Crystal; System; Method; Remark; Result
N(Si)2(Ga) dangling-bond defect near the interfaces of Si3N4 with the polar faces of Al0.25Ga0.75N; 1.1 Å into the amorphous Si3N4 from interface 1, the metal face, (0001), of Al0.25Ga0.75N against Si3N4, total charge 0, reaction: N-H + H′2 → N-H′ + HH′; r2SCAN; "one path at one site in one model; an end point may not be fully relaxed; more than one step, with one saddle converged; the path dips below its start; not checked against measurements"; Ea,fwd 1.62 eV
SiMe3(NHSiMe3) adsorbed on hydroxylated α-Al2O3(0001), with 15.3 bridging OH per nm²; coverage 0.73 per nm², intact; RPBE-D3//r²SCAN+rVV10; not checked against measurements; adsorption energy (negative if bound) -0.90 eV